Calculated properties

When the band of the bend of CH bonded to two C (the 6th highest in wavenumber of 8 such; one mode per cell) at the reacting site after the step O-H* + SiPh(OMe)3 → O-SiPh(OMe)2* + MeOH on SiO2(101) (α-cristobalite, 4.9 single silanols/nm²) (1.6 nm² surface cell) is calculated with PBEsol (remark: such values missed their lab check in r2SCAN+rVV10; another conformer than in r2SCAN+rVV10; the product may have lower forms), the harm. freq. is 838 cm-1.
When the removal of one surface atom as GeS(g) on S/Ge(100), coverage 1.6 S nm⁻², adsorbed on the clean p(2×2) buckled-dimer reconstruction (1.28 nm² supercell) is calculated with RPBE//r2SCAN+rVV10 (remark: not checked against measurements; a rebuilt layer, which a real surface needn't reach; an upper bound), the energy required for removal at the least strongly held site found, any ligands being taken from the surface is 1.17 eV.
We ran r2SCAN on Ni at the Σ13 (320)[001] symmetric tilt grain boundary in fcc Cu (substituting on the most open Cu site, one solute atom per 0.69 nm²) (remark: this method missed its lab check) and found that its segregation energy relative to a substitutional site in bulk Cu (negative = favorable segregation) is 0.20 eV.
We ran rev-vdW-DF2 on an ordered monolayer of the aminosilane C11H19NSi (O-H* + R-SiMe2(NMe2) → O-SiMe2R* + HNMe2, R = benzyl) on 4H-SiC(0001) with one OH on every top-layer Si atom (molecular coverage 2.44 nm⁻², 1 per periodic cell) (remark: this kind of calculation missed its lab check; on the hexagonally stacked one of this polytype's two terraces; such changes were mostly too negative; the uncoated slab has two close forms, which differ in work function) and found that its work function shift relative to the uncoated surface, from the vacuum potential step in the absence of band bending is 0.19 eV.